Calculated properties

compound & symmetry & case & theory & remark & isotropic ²⁵Mg hyperfine coupling a [MHz] & axial ²⁵Mg hyperfine coupling b (A∥ = a + 2b) [MHz] \\
\hline
α-Al2O3 & R-3c & Mg on Al's site next to N on O's site, charge 0, spin 1, about C1 symmetry, nucleus: Mg with 5 O at 1.90 to 2.13 Å and 1 N at 2.30 Å, part of the defect, 2.3 Å from the atom with the most spin & HSE06 & the isotropic part lacks core polarization & 0.88 & -0.60 \\
MgO & Fm-3m & Pd on Mg's site, charge -1, spin 1/2, about D4h symmetry, nucleus: Mg with 6 O at 1.99 to 2.12 Å, 4.23 Å from the atom with the most spin, mean of 4 alike & DD-PBE0 on HSE06 geometries & the isotropic part lacks core polarization & -2.78 & -0.28 \\